{"formula": "ZnGaCrO4", "sg": "Imma", "case": "at 600 K", "xc": "r²SCAN+U", "50% thermal conductivity accumulation frequency at 100 nm grain size [cm⁻¹]": 95, "90% thermal conductivity accumulation frequency at 100 nm grain size [cm⁻¹]": 255}
{"formula": "monoclinic magnesium pyrovanadate", "sg": "C2/c, #15", "case": "at 300 K", "xc": "DFT (r2SCAN)", "50% thermal conductivity accumulation frequency at 100 nm grain size [cm⁻¹]": 107, "90% thermal conductivity accumulation frequency at 100 nm grain size [cm⁻¹]": 329}
{"formula": "normal spinel magnesium orthostannate", "case": "at 600 K", "xc": "DFT (r2SCAN)", "50% thermal conductivity accumulation frequency at 100 nm grain size [cm⁻¹]": 106, "90% thermal conductivity accumulation frequency at 100 nm grain size [cm⁻¹]": 305}
{"formula": "Y2Pd2O5", "sg": "P42/m", "case": "at 600 K", "xc": "DFT (r2SCAN)", "50% thermal conductivity accumulation frequency at 100 nm grain size [cm⁻¹]": 69, "90% thermal conductivity accumulation frequency at 100 nm grain size [cm⁻¹]": 308}
{"formula": "monoclinic BiAlSe", "sg": "P21/m, #11", "case": "at 600 K", "xc": "r²SCAN+rVV10", "50% thermal conductivity accumulation frequency at 100 nm grain size [cm⁻¹]": 38, "90% thermal conductivity accumulation frequency at 100 nm grain size [cm⁻¹]": 155}
{"formula": "tetragonal Sr2Cu3O4Br2", "sg": "I4/mmm, #139", "case": "at 600 K", "xc": "DFT (r2SCAN)", "50% thermal conductivity accumulation frequency at 100 nm grain size [cm⁻¹]": 79, "90% thermal conductivity accumulation frequency at 100 nm grain size [cm⁻¹]": 300}
{"formula": "orthorhombic perovskite NaOsO3", "case": "at 300 K", "xc": "DFT (r2SCAN)", "50% thermal conductivity accumulation frequency at 100 nm grain size [cm⁻¹]": 99, "90% thermal conductivity accumulation frequency at 100 nm grain size [cm⁻¹]": 256}
{"formula": "ZnIn2TeSe3", "sg": "P1", "case": "at 600 K", "xc": "r²SCAN+rVV10", "50% thermal conductivity accumulation frequency at 100 nm grain size [cm⁻¹]": 36, "90% thermal conductivity accumulation frequency at 100 nm grain size [cm⁻¹]": 67}
{"formula": "Sr2MgP2", "sg": "Cmc21", "case": "at 300 K", "xc": "r²SCAN+rVV10", "50% thermal conductivity accumulation frequency at 100 nm grain size [cm⁻¹]": 61, "90% thermal conductivity accumulation frequency at 100 nm grain size [cm⁻¹]": 200}
{"formula": "LaOI", "sg": "P4/nmm", "case": "at 300 K", "xc": "r²SCAN+rVV10", "50% thermal conductivity accumulation frequency at 100 nm grain size [cm⁻¹]": 66, "90% thermal conductivity accumulation frequency at 100 nm grain size [cm⁻¹]": 331}
{"formula": "orthorhombic Nd2Cu2O5", "sg": "Pbam, #55", "case": "at 300 K", "xc": "DFT (r2SCAN)", "50% thermal conductivity accumulation frequency at 100 nm grain size [cm⁻¹]": 78, "90% thermal conductivity accumulation frequency at 100 nm grain size [cm⁻¹]": 314}
{"formula": "monoclinic ScOF", "sg": "P21/c", "case": "at 600 K", "xc": "DFT (r2SCAN)", "50% thermal conductivity accumulation frequency at 100 nm grain size [cm⁻¹]": 141, "90% thermal conductivity accumulation frequency at 100 nm grain size [cm⁻¹]": 469}
{"formula": "Er2Cu(SO4)2(TeO3)2", "sg": "P-1", "case": "at 600 K", "xc": "DFT (r2SCAN)", "50% thermal conductivity accumulation frequency at 100 nm grain size [cm⁻¹]": 50, "90% thermal conductivity accumulation frequency at 100 nm grain size [cm⁻¹]": 439}
{"formula": "tetragonal SrCaTi2N4", "sg": "P4mm, #99", "case": "at 300 K", "xc": "DFT (r2SCAN)", "50% thermal conductivity accumulation frequency at 100 nm grain size [cm⁻¹]": 173, "90% thermal conductivity accumulation frequency at 100 nm grain size [cm⁻¹]": 549}
{"formula": "tetragonal Cs4Mn2PdF12", "sg": "I41/amd, #141", "case": "at 300 K", "xc": "r²SCAN+U", "50% thermal conductivity accumulation frequency at 100 nm grain size [cm⁻¹]": 33, "90% thermal conductivity accumulation frequency at 100 nm grain size [cm⁻¹]": 214}
{"formula": "monoclinic SrTiGe2O7", "sg": "C2, #5", "case": "at 600 K", "xc": "DFT (r2SCAN)", "50% thermal conductivity accumulation frequency at 100 nm grain size [cm⁻¹]": 93, "90% thermal conductivity accumulation frequency at 100 nm grain size [cm⁻¹]": 343}
{"formula": "Er2CdS4", "sg": "Fd-3m", "case": "at 600 K", "xc": "DFT (r2SCAN)", "50% thermal conductivity accumulation frequency at 100 nm grain size [cm⁻¹]": 41, "90% thermal conductivity accumulation frequency at 100 nm grain size [cm⁻¹]": 110}
{"formula": "tetragonal Ba2Ca2Sb2O", "sg": "I4/mmm, #139", "case": "at 600 K", "xc": "r²SCAN+rVV10", "50% thermal conductivity accumulation frequency at 100 nm grain size [cm⁻¹]": 53, "90% thermal conductivity accumulation frequency at 100 nm grain size [cm⁻¹]": 178}
{"formula": "tetragonal Na5Pr4Ge4O16F", "sg": "I-4, #82", "case": "at 300 K", "xc": "DFT (r2SCAN)", "50% thermal conductivity accumulation frequency at 100 nm grain size [cm⁻¹]": 45, "90% thermal conductivity accumulation frequency at 100 nm grain size [cm⁻¹]": 224}
{"formula": "CaIrO3-type sodium zinc fluoride", "case": "at 300 K", "xc": "DFT (r2SCAN)", "50% thermal conductivity accumulation frequency at 100 nm grain size [cm⁻¹]": 90, "90% thermal conductivity accumulation frequency at 100 nm grain size [cm⁻¹]": 290}
{"formula": "SrRh2(SeO3)4", "sg": "P2/m", "case": "at 600 K", "xc": "DFT (r2SCAN)", "50% thermal conductivity accumulation frequency at 100 nm grain size [cm⁻¹]": 68, "90% thermal conductivity accumulation frequency at 100 nm grain size [cm⁻¹]": 236}
{"formula": "monoclinic CsHgAsS3", "sg": "P21/c, #14", "case": "at 300 K", "xc": "r²SCAN+rVV10", "50% thermal conductivity accumulation frequency at 100 nm grain size [cm⁻¹]": 21, "90% thermal conductivity accumulation frequency at 100 nm grain size [cm⁻¹]": 58}
{"formula": "orthorhombic ordered Sn0.5Ge0.5Se", "sg": "Pmc21, #26", "case": "at 600 K", "xc": "r²SCAN+rVV10", "50% thermal conductivity accumulation frequency at 100 nm grain size [cm⁻¹]": 45, "90% thermal conductivity accumulation frequency at 100 nm grain size [cm⁻¹]": 102}
{"formula": "orthorhombic Ca2CdP2", "sg": "Cmc21, #36", "case": "at 600 K", "xc": "DFT (r2SCAN)", "50% thermal conductivity accumulation frequency at 100 nm grain size [cm⁻¹]": 52, "90% thermal conductivity accumulation frequency at 100 nm grain size [cm⁻¹]": 176}